Calculated properties

Within HSE06 (partly with r2SCAN force constants) + T-matrix and Boltzmann transport, C on O's site in rutile SnO2 in P42/mnm (charge -1, 1 unpaired electron, no free-carrier scattering, 1e20 defects/cm³, averaged over directions) (remark: the same calculation in r2SCAN missed its lab check on dopants that give free carriers; the defect's scattering is probably a little low; leaves out scattering by the defect's spin or reorientation) is found to have a lattice thermal conductivity κ_L at 300 K for a boundary mean free path of 20 nm of 11.5 W/(m K), a lattice thermal conductivity κ_L at 300 K for a boundary mean free path of 100 nm of 21.7 W/(m K) and a lattice thermal conductivity κ_L at 300 K for a boundary mean free path of 1000 nm of 34.4 W/(m K).

Within RPBE//rev-vdW-DF2, O transfer from adsorbed N2O to the surface, leaving adsorbed N2, on Ru(0001) already bearing 1.9 MeCp ligands per square nanometer (slab cell with a surface area of 1.59 nm²) (remark: the clean surface's value is doubtful; the clean surface's cell may differ in width) is found to have a transition-state destabilisation relative to the clean surface, both energies referenced to the gas (positive = less stable) of 0.03 eV.

Within PW6B95-D3(BJ)//ωB97X-D3(BJ), the gas-phase abstraction pathway from Nb(CH3)3Cl2 + NH2 to Nb(CH2)(CH3)2Cl2 + NH3 (remark: the same calculation in ωB97M-V missed its lab check on activation energies) is found to have an activation enthalpy at 298 K relative to the separated reactants on the doublet surface of 13.7 kJ mol⁻¹.

Within binary-encounter-Bethe (BEB) theory on G0W0 levels//ωB97X-D3(BJ), gaseous AlCl2(NSi2H6) (name: dichloro(disilylamido)aluminium) (remark: not checked against measurements) is found to have an E(σ_max) for electron-impact ionization of 66 eV.

Within r2SCAN+rVV10 on r2SCAN geometries, an Al atom inserted into amorphous HfAl2O5 (q = +3, midgap Fermi level, mean over the most stable site in each supercell) (remark: not checked against measurements; a learned potential made the glass; the glass settled further in some cells) is found to have a dissolution energy relative to bulk Al of -3.45 eV and an E_sol vs. isolated Al atom of -7.19 eV.

One N2 molecule in a-GeS2 (at the top of the barrier in one periodic cell's bottleneck, closest contact 3.10 Å between N of the gas and S of the glass, opening centred 2.45 Å from the nearest atom of the undisturbed structure) was studied in r2SCAN+rVV10 (remark: a learned potential made the glass; the top is approximate, as no saddle converged), where its harmonic wavenumber ν̃ of the highest-frequency guest mode in a rigid glass matrix equals 2480 1/cm, its 2nd highest harmonic frequency from the guest-only partial Hessian equals 190 1/cm, its 3rd highest harmonic vibrational wavenumber of the guest in the rigid glass equals 160 1/cm, its 4th highest harmonic eigenfrequency of the guest with the glass immobilised equals 110 1/cm and its 5th highest harmonic eigenfrequency of the guest with the glass immobilised equals 100 1/cm.

An O atom (bonded to 3 Ga; 3.01 Å from the defect) at an O vacancy (charge 0; the missing O was bonded to 1 In and 2 Ga; nearest metals Ga at 1.5 Å, In at 1.6 Å, Ga at 2.6 Å, Ga at 3.3 Å and In at 3.4 Å) in amorphous In-Ga mixed oxide with a molar In-to-Ga ratio of 1:1 was studied in HSE06 on r2SCAN geometries (remark: such values missed their lab check; a learned potential made the glass), where its electric quadrupole coupling constant C_Q of the O-17 nucleus equals 6.50 MHz.

Within RPBE on r2SCAN geometries, Pd dissolved in MoP in No. 187 (chemical potentials bounded by the elemental phases or spontaneous vacancy formation, competing compounds not considered) (remark: the same calculation in r2SCAN missed its lab check) is found to have an equilibrium E_a for P-vacancy-assisted diffusion from the ground-state site, Mo-rich of 3.18 eV and an equilibrium activation energy for diffusion by the P vacancy mechanism, relative to its most stable site (P-rich limit) of 6.94 eV.